Simulation summary

Crystal; Symmetry; Method; Cell volume per atom [Å³ per atom]
LaAuSn; P63mc; r2SCAN+D3(BJ)-ATM; 26.0